Computed values

gas-phase dissociation GeEt3Cl⁻ → GeEt3 + Cl⁻; ωB97M-V//ωB97X-D3(BJ) (remark: not checked against measurements; the ion is at best metastable; a dipole-bound anion wouldn't show in this basis); ΔE_diss(0 K) 0.64 eV
a-GaZnO (Ga:Zn = 1:2), Zn atom (bonded to 4 O; 2.87 Å from the defect) at an O vacancy (charge +2; the missing O was bonded to 4 Zn; nearest metals Zn at 2.1 Å, Zn at 2.4 Å, Zn at 2.5 Å, Zn at 2.9 Å and Ga at 3.0 Å); r2SCAN (remark: not checked against measurements; a learned potential made the glass; includes a lasting rearrangement of the glass; without the cell's charged background, about 0.2 eV higher per unit of positive charge; with the core hole its sign may differ); Zn 1s BE shift (initial state only) vs. mean Zn BE of the defect-free film 0.03 eV; Zn 1s BE shift (initial state only, same atom, defective minus pristine) 0.30 eV
the gas-phase reaction Ru(cymene) + Si(OH)(NH2)3 → RuH(OSi(NH2)3)(cymene), second reactant: a molecular model of a silanol on nitride; surface modeled: silicon nitride; cymene: p-cymene; transition-state theory with Eckart tunneling on r2SCAN-D4//ωB97X-D3(BJ) (ωB97X-V for some structures) (remark: not checked against measurements; another of the model's groups binds in the highest saddle, which may lie too low; needs a change of spin, so may be far slower; overstated, as the saddle lies below the reactants); singlet-channel log₁₀[k∞(100 °C)/(cm³ molecule⁻¹ s⁻¹)] -9.6; singlet-channel log₁₀[k∞(200 °C)/(cm³ molecule⁻¹ s⁻¹)] -9.5; singlet-channel log₁₀[k∞(300 °C)/(cm³ molecule⁻¹ s⁻¹)] -9.5; singlet-channel log₁₀[k∞(400 °C)/(cm³ molecule⁻¹ s⁻¹)] -9.9
InGaZnO4 (amorphous), O atom (bonded to 1 Ga and 2 Zn; 2.72 Å from the defect) at an O vacancy (charge 0; the missing O was bonded to 1 In, 1 Ga and 2 Zn; nearest metals Ga at 1.7 Å, Zn at 1.8 Å, Zn at 2.3 Å, In at 2.4 Å and Zn at 3.2 Å); LAK on r2SCAN geometries (remark: such values missed their lab check; a learned potential made the glass); nuclear quadrupole coupling constant C_Q of ¹⁷O -4.58 MHz
decomposition of molecularly adsorbed CO to surface-bound C and O on the ruthenium (10-15) face with a pre-existing O adlayer of 14.8 atoms/nm², supercell area of 1.35 nm²; optB88-vdW//rev-vdW-DF2 (remark: the same calculation in rev-vdW-DF2 missed its lab check on clean surfaces' barriers; the barrier may be too high, as the path starts above the reactants' lowest state; the surface itself rearranges; the layer rearranges into a higher form than its reference, and a lower one may exist; the search may have missed a lower arrangement of the layer); activation energy from the adsorbed reactant 3.18 eV; apparent activation barrier, referenced to the gas-phase reactant 1.97 eV; difference in gas-referenced transition-state energy between the covered and clean surfaces (covered − clean) 3.10 eV
F atom adsorbed on the Al/Rh-terminated (110) surface of RhAl; detailed balance with unit sticking on rev-vdW-DF2 (remark: this method missed its lab check on binding energies); log10 of the thermal desorption rate constant k_des in s⁻¹ at 200 °C -35.9; log10 of the thermal desorption rate constant k_des in s⁻¹ at 300 °C -27.2; log10 of the thermal desorption rate constant k_des in s⁻¹ at 400 °C -21.1
PO(OMe)3 adsorbed on α-cristobalite SiO2(101) with 4.9 single silanols per nm², undissociated, 0.61 molecules/nm²; r2SCAN+rVV10; Q_Bader(adsorbate), net 0.07 e; adsorption-induced vacuum level shift -0.54 eV
diamond cubic Si (Fd-3m, cubic), aluminum substitutional next to a bismuth substitutional, charge 0, atom: Si with 3 Si at 2.34 Å and 1 Al at 2.39 Å, 2.4 Å from the defect; PBEsol ΔSCF on r2SCAN geometries (remark: such values missed their lab check; one k-point can split like atoms by about 0.3 eV; the frozen core may make Si's shifts 10 to 20% too large); Si 2p XPS chemical shift relative to the defect-free host -0.47 eV